Calculated properties

Compound & Case & Theory & Remark & Result \\
\hline
H_i defect in amorphous In-Ti oxide, cation ratio In:Ti = 5:1 & sample-averaged & HSE06 (relaxed in HSE06) + transition-state theory with r²SCAN prefactors & a learned potential made the glass; the activation energy is too high, to judge by measurements on In-Ga-Zn oxides & log10 of the defect diffusion coefficient in cm²/s for charge state +1 at 100 °C -18.4; log10 of the defect diffusion coefficient in cm²/s for charge state +1 at 200 °C -14.7; log10 of the defect diffusion coefficient in cm²/s for charge state +1 at 300 °C -12.4; log10 of the defect diffusion coefficient in cm²/s for charge state +1 at 400 °C -10.7 \\
H_i defect in amorphous In-W oxide, cation ratio In:W = 5:1 & N = 165 atoms, sample 2 & HISS + transition-state theory with r²SCAN prefactors & a learned potential made the glass; the activation energy is too high, to judge by measurements on In-Ga-Zn oxides & log10 of the defect diffusion coefficient in cm²/s at 100 °C, with the Fermi level at the CBM and trapping at charge -1 -23.3; log10 of the defect diffusion coefficient in cm²/s at 200 °C, with the Fermi level at the CBM and trapping at charge -1 -18.6; log10 of the defect diffusion coefficient in cm²/s at 300 °C, with the Fermi level at the CBM and trapping at charge -1 -15.6; log10 of the defect diffusion coefficient in cm²/s at 400 °C, with the Fermi level at the CBM and trapping at charge -1 -13.5 \\